Computed values

reaction Ir(MeCp)(chd)(g) + 12 (CH3)2NNH2(g) → Ir(s) + 12 CH3NCH2(g) + 12 HCN(g) + 39/2 H2(g), chd: 1,3-cyclohexadiene; r2SCAN+rVV10//rev-vdW-DF2 (remark: this method missed its lab check, putting depositions too far uphill); E_elec(products) − E_elec(reactants): 24.70 eV; reaction free energy at 200 °C with each gas at 1 bar: -2.37 eV; reaction free energy at 300 °C with each gas at 1 bar: -6.82 eV; reaction free energy at 400 °C with each gas at 1 bar: -11.33 eV
the reaction NbF5(g) + 13/2 SiH2I2(g) → NbSi2(s) + 5/4 SiF4(g) + 13/4 SiI4(g) + 13/2 H2(g); rev-vdW-DF2 (remark: this method missed its lab check, putting depositions too far uphill); E_elec(products) − E_elec(reactants): -3.75 eV; reaction free energy at 200 °C with each gas at 1 bar: -4.86 eV; reaction free energy at 300 °C with each gas at 1 bar: -5.06 eV; reaction free energy at 400 °C with each gas at 1 bar: -5.27 eV
reaction 3 RhF6(g) + 17 SiH3Cl(g) → Rh3Si4(s) + 9/2 SiF4(g) + 17/2 SiCl2(g) + 51/2 H2(g); RPBE//rev-vdW-DF2 (remark: this method missed its lab check, putting depositions too far uphill); E_elec(products) − E_elec(reactants): -36.83 eV; reaction free energy at 200 °C with each gas at 1 bar: -48.03 eV; reaction free energy at 300 °C with each gas at 1 bar: -50.12 eV; reaction free energy at 400 °C with each gas at 1 bar: -52.23 eV
reaction ScCp3(g) + 63/5 Al(CH3)2Cl(g) → Al3Sc(s) + 33/10 AlCp(g) + 63/10 Al(CH3)Cl2(g) + 3/2 H2(g) + 87/5 CH3(g); rev-vdW-DF2 (remark: this method missed its lab check, putting depositions too far uphill); E_elec(products) − E_elec(reactants): 36.90 eV; reaction free energy at 200 °C with each gas at 1 bar: 26.02 eV; reaction free energy at 300 °C with each gas at 1 bar: 24.15 eV; reaction free energy at 400 °C with each gas at 1 bar: 22.30 eV
the reaction 4 Al(C2H5)3(g) + TiCl4(g) → Ti(s) + 4 Al(C2H5)2Cl(g) + 4 C2H4(g) + 2 H2(g); RPBE//rev-vdW-DF2 (remark: this method missed its lab check, putting depositions too far uphill); E_elec(products) − E_elec(reactants): 3.09 eV; reaction free energy at 200 °C with each gas at 1 bar: -0.73 eV; reaction free energy at 300 °C with each gas at 1 bar: -1.41 eV; reaction free energy at 400 °C with each gas at 1 bar: -2.09 eV
reaction 13 CoSi2(s) + Co(acac)2(g) → 14 CoSi(s) + 2 SiO2(s) + 10 SiC(s) + 7 H2(g), acac: acetylacetonate; RPBE//rev-vdW-DF2 (remark: this method missed its lab check, putting depositions too far uphill); E_elec(products) − E_elec(reactants): -9.16 eV; reaction free energy at 200 °C with each gas at 1 bar: -12.75 eV; reaction free energy at 300 °C with each gas at 1 bar: -13.19 eV; reaction free energy at 400 °C with each gas at 1 bar: -13.63 eV
reaction Mo(CH2CHCH2)Cp(CO)2(g) + 18 N2O(g) → Mo(s) + 10 CO2(g) + 5 H2(g) + 18 N2(g); RPBE//rev-vdW-DF2 (remark: this method missed its lab check, putting depositions too far uphill); E_elec(products) − E_elec(reactants): -43.13 eV; reaction free energy at 200 °C with each gas at 1 bar: -54.00 eV; reaction free energy at 300 °C with each gas at 1 bar: -55.93 eV; reaction free energy at 400 °C with each gas at 1 bar: -57.90 eV
reaction Ta((CH3)3CN)(N(CH3)2)3(g) + 2 SiH3N(CH3)2(g) → TaSi2(s) + CH3C(CH2)CH3(g) + 4 CH3NCH2(g) + 2 HCN(g) + 15/2 H2(g); optB88-vdW//rev-vdW-DF2 (remark: this method missed its lab check, putting depositions too far uphill); E_elec(products) − E_elec(reactants): 9.75 eV; reaction free energy at 200 °C with each gas at 1 bar: 0.75 eV; reaction free energy at 300 °C with each gas at 1 bar: -0.80 eV; reaction free energy at 400 °C with each gas at 1 bar: -2.36 eV
heterogeneous reaction Rh(CH2CHCH2)3(gas) + 9 NH3(gas) → Rh(solid) + 9 HCN(gas) + 33/2 H2(gas); rev-vdW-DF2 (remark: this method missed its lab check, putting depositions too far uphill); E_elec(products) − E_elec(reactants): 18.46 eV; reaction free energy at 200 °C with each gas at 1 bar: 5.01 eV; reaction free energy at 300 °C with each gas at 1 bar: 2.97 eV; reaction free energy at 400 °C with each gas at 1 bar: 0.90 eV
reaction MoH2Cp2(g) + 2 SiH3CH3(g) → MoSi2(s) + 6 C2H2(g) + 6 H2(g); RPBE//rev-vdW-DF2 (remark: this method missed its lab check, putting depositions too far uphill); E_elec(products) − E_elec(reactants): 12.05 eV; reaction free energy at 200 °C with each gas at 1 bar: 5.03 eV; reaction free energy at 300 °C with each gas at 1 bar: 3.77 eV; reaction free energy at 400 °C with each gas at 1 bar: 2.50 eV
the reaction TiI4(g) + 4 SiH3N(CH3)2(g) → TiSi2(s) + 4 CH3NCH2(g) + 2 SiI2(g) + 8 H2(g); rev-vdW-DF2 (remark: this method missed its lab check, putting depositions too far uphill); E_elec(products) − E_elec(reactants): 8.17 eV; reaction free energy at 200 °C with each gas at 1 bar: 1.70 eV; reaction free energy at 300 °C with each gas at 1 bar: 0.56 eV; reaction free energy at 400 °C with each gas at 1 bar: -0.59 eV
reaction Ru(CH2CHCHCH2)(PhEt)(g) + 11/3 O3(g) → Ru(s) + PhEt(g) + 4 CO2(g) + 3 H2O(g), PhEt: ethylbenzene; RPBE//rev-vdW-DF2 (remark: this method missed its lab check, putting depositions too far uphill); E_elec(products) − E_elec(reactants): -29.46 eV; reaction free energy at 200 °C with each gas at 1 bar: -31.61 eV; reaction free energy at 300 °C with each gas at 1 bar: -32.09 eV; reaction free energy at 400 °C with each gas at 1 bar: -32.57 eV